Simulation summary

Within r²SCAN-D4//ωB97X-D3(BJ), the gas-phase DEA reaction PtBr3 + e⁻ → PtBr2⁻ + Br (remark: not checked against measurements) is found to have a thermodynamic threshold energy at 0 K of -1.53 eV.
the reaction GeCl(NH2)3(g) + e⁻ → GeCl(NH2)2(g) + NH2⁺(g) + 2e⁻ was studied in ωB97M-V//ωB97X-D3(BJ) (remark: not checked against measurements), where its thermodynamic threshold energy at 0 K equals 14.80 eV.
IrCl⁺ formation from gas-phase IrHCl (e⁻ + IrHCl → IrCl⁺ + H + 2e⁻) was studied in PBE0-D3(BJ)//ωB97X-D3(BJ) (remark: not checked against measurements), where its thermodynamic threshold energy at 0 K equals 11.82 eV.
the gas-phase dissociative electron attachment e⁻ + CrS2 → CrS + S⁻ was studied in B2GP-PLYP-D3(BJ)//ωB97X-D3(BJ) (remark: not checked against measurements; an electronic state is unsure), where its thermodynamic threshold energy at 0 K equals 0.71 eV.
Within r²SCAN-D4//ωB97X-D3(BJ), the gas-phase dissociative ionization e⁻ + S(OH)(OiPr) → S(OH)⁺ + OiPr + 2 e⁻ (remark: not checked against measurements) is found to have a thermodynamic threshold energy at 0 K of 11.94 eV.
the gas-phase DEA reaction WBr2 + e⁻ → WBr⁻ + Br was studied in B2GP-PLYP-D3(BJ)//ωB97X-D3(BJ) (remark: not checked against measurements; includes a large, rough spin-orbit shift; a ground state's spin is unsure), where its thermodynamic threshold energy at 0 K equals 2.41 eV.
the reaction FeBr(CO)(g) + e⁻ → FeBr(g) + CO⁺(g) + 2e⁻ was studied in ωB97M-V//ωB97X-D3(BJ) (remark: not checked against measurements; a ground state's spin is unsure), where its thermodynamic threshold energy at 0 K equals 15.82 eV.
the gas-phase ion-pair formation e⁻ + HfCl(OH)3 → HfCl(OH)2⁺ + OH⁻ + e⁻ was studied in PBE0-D3(BJ)//ωB97X-D3(BJ) (remark: not checked against measurements), where its thermodynamic threshold energy at 0 K equals 10.83 eV.
Within ωB97M-V//ωB97X-D3(BJ), the gas-phase dissociative ionization e⁻ + Pt(CO)2(PF3) → Pt(CO)2⁺ + PF3 + 2 e⁻ (remark: not checked against measurements; far from the other functionals) is found to have a thermodynamic threshold energy at 0 K of 9.76 eV.
Within PBE0-D3(BJ)//ωB97X-D3(BJ), the electron-induced dipolar dissociation of gaseous WO(OH)2 into O⁻ and W(OH)2⁺ (remark: not checked against measurements) is found to have a thermodynamic threshold energy at 0 K of 12.95 eV.
the gas-phase dissociative electron attachment e⁻ + Ru(MeCp)2 → Ru(MeCp) + MeCp⁻ was studied in r²SCAN-D4//ωB97X-D3(BJ) (remark: not checked against measurements), where its thermodynamic threshold energy at 0 K equals 4.29 eV.
the gas-phase dissociative electron attachment e⁻ + MoOCl(NMe2) → MoOCl + NMe2⁻ was studied in CCSD(T)//ωB97X-D3(BJ) (remark: not checked against measurements; some of this molecule's thresholds have a large triples correction; a ground state's spin is unsure), where its thermodynamic threshold energy at 0 K equals 2.89 eV.
the fragmentation of gaseous Ir(OH)2 into Ir(OH) and OH⁻ upon electron capture was studied in CCSD(T)//ωB97X-D3(BJ) (remark: not checked against measurements; a ground state's spin is unsure), where its thermodynamic threshold energy at 0 K equals 2.23 eV.
the gas-phase electron-impact dissociative ionization e + ZrF(OH) → ZrF⁺ + OH + 2e was studied in PBE0-D3(BJ)//ωB97X-D3(BJ) (remark: not checked against measurements; a ground state's spin is unsure), where its thermodynamic threshold energy at 0 K equals 12.16 eV.
the gas-phase dissociative electron attachment e⁻ + NEt3 → CH3CH2N(CH2CH2)CH2CH3⁻ + H (parent molecule: triethylamine) was studied in PBE0-D3(BJ)//ωB97X-D3(BJ) (remark: not checked against measurements), where its thermodynamic threshold energy at 0 K equals 3.98 eV.
Within PBE0-D3(BJ)//ωB97X-D3(BJ), the gas-phase electron-impact dissociative ionization e + InBr3(C2H4) → InBr3⁺ + C2H4 + 2e (remark: not checked against measurements) is found to have a thermodynamic threshold energy at 0 K of 10.54 eV.